Calculations on tetragonal yttrium zirconium carbide (YZrC2) (P4/mmm) (on the lattice of YZrN2) with r²SCAN yield a resistivity from phonons at 300 K (in the basal plane) of 8.986 μΩ cm, a resistivity from phonons at 300 K (along c) of 10.02 μΩ cm, an electron-phonon coupling constant λ of 0.440 and an electrons' mean free path at 300 K of 11.22 nm.

Calculations on orthorhombic intermetallic Zr4LiCu (Cmmm) with r²SCAN yield a lattice constant a of 4.579 Å, a lattice constant b of 11.30 Å, a lattice constant c of 4.600 Å, a density of 6.074 g/cm³ and a mean distance to the nearest neighbour of 2.896 Å.